First-principles data

## Ca$_2$SiO$_4$ in #7
DD-r²SCANH results
lowest direct band-to-band transition energy minus band gap in DD-r2SCANH: 0.00 eV

## MgHgTe2 in I-42d
DD-r²SCANH with spin-orbit coupling results
lowest direct band-to-band transition energy minus band gap in DD-r2SCANH: 0.00 eV

## B2 SrO
DD-r²SCANH with spin-orbit coupling results
lowest direct band-to-band transition energy minus band gap in DD-r2SCANH: 0.03 eV

## BaCaGeTe$_4$ in #82
DD-r²SCANH with spin-orbit coupling results
lowest direct band-to-band transition energy minus band gap in DD-r2SCANH: 0.42 eV

## Ag$_3$VO$_4$ in #161
DD-r²SCANH with spin-orbit coupling results
lowest direct band-to-band transition energy minus band gap in DD-r2SCANH: 0.15 eV

## RhTaO$_4$ in #109
DD-r²SCANH with spin-orbit coupling results
lowest direct band-to-band transition energy minus band gap in DD-r2SCANH: 0.03 eV

## Al$_2$O(P$_2$O$_7$) in #44
DD-r²SCANH results
lowest direct band-to-band transition energy minus band gap in DD-r2SCANH: 0.09 eV

## Mg$_2$NbN$_3$ in #161
DD-r²SCANH with spin-orbit coupling results
lowest direct band-to-band transition energy minus band gap in DD-r2SCANH: 0.17 eV

## CuHgSbSe3 in Cc
DD-r²SCANH with spin-orbit coupling results
lowest direct band-to-band transition energy minus band gap in DD-r2SCANH: 0.23 eV

## LiTlBr$_4$ in #82
DD-r²SCANH with spin-orbit coupling results
lowest direct band-to-band transition energy minus band gap in DD-r2SCANH: 0.00 eV

## NaNbO$_3$ in #227
DD-r²SCANH with spin-orbit coupling results
lowest direct band-to-band transition energy minus band gap in DD-r2SCANH: 0.36 eV

## VO(AsO4) in Pnma
DD-r²SCANH with spin-orbit coupling results
lowest direct band-to-band transition energy minus band gap in DD-r2SCANH: 0.00 eV

## Ca$_4$P$_2$O in #139
DD-r²SCANH results
lowest direct band-to-band transition energy minus band gap in DD-r2SCANH: 0.25 eV

## KTlBr$_4$ in #88
DD-r²SCANH with spin-orbit coupling results
lowest direct band-to-band transition energy minus band gap in DD-r2SCANH: 0.00 eV

## LiPaUO$_6$ in #151
DD-r²SCANH with spin-orbit coupling results
lowest direct band-to-band transition energy minus band gap in DD-r2SCANH: 0.02 eV

## MgAl$_2$O$_4$ in #160
DD-r²SCANH results
lowest direct band-to-band transition energy minus band gap in DD-r2SCANH: 0.00 eV